Computed values

At the transition-state theory on ωB97M-V//r²SCAN+rVV10 level, (2,4-dimethylpentadienyl)(ethylcyclopentadienyl)ruthenium adsorbed on a full inhibitor layer of acetic acid (bound by AcOH + OH* → C2H3O2* + H2O; 0.7 per nm²) on methyl-terminated amorphous SiO2 with residual OH (2.8 Si-CH3 and 1.4 OH per nm²), a model of SiOCH (cell footprint 1.45 nm², gas pressure set to 10 Pa) (remark: not checked against measurements; one patch of a glass that a learned potential made; the slab may have a lower form; with estimated vibrations) shows a log10 θ_eq of the intact molecule at 250 °C, neglecting reactions of -8.4.
At the transition-state theory on r²SCAN+rVV10 level, bis(ethylcyclopentadienyl)ruthenium adsorbed on a full inhibitor layer of pentanenitrile (bound by BuCN → C5H8N* + ½ H2; 2.5 per nm²), less one molecule per cell, on bare Ru(0001) (1.57 nm² cell, gas at 10 Pa) (remark: not checked against measurements; with estimated vibrations) shows a log10 θ_eq of the intact molecule at 250 °C, neglecting reactions of -3.1.
According to transition-state theory on r²SCAN+rVV10, (cyclopentadienyl)tris(dimethylamido)hafnium adsorbed on a full inhibitor layer of isopropanol (bound by iPrOH → C3H7O* + ½ H2; 4.0 per nm²), less one molecule per cell, on clean tungsten (110) surface (cell footprint 1.48 nm², gas pressure set to 10 Pa) (remark: not checked against measurements; with estimated vibrations) has a log10 θ_eq of the intact molecule at 250 °C, neglecting reactions of -8.8.
According to transition-state theory on optB88-vdW//r²SCAN+rVV10, tetrakis(dimethylamido)hafnium adsorbed on a full inhibitor layer of butylamine (bound by BuNH2 → C4H11N*; 1.7 per nm²), less one molecule per cell, on a-Si3N4 with 4.3 NH2/nm² and 4.3 NH/nm² (cell footprint 1.16 nm², gas pressure set to 10 Pa) (remark: not checked against measurements; one patch of a glass that a learned potential made; the slab has a lower form; with estimated vibrations) has a log10 θ_eq of the intact molecule at 250 °C, neglecting reactions of -4.3.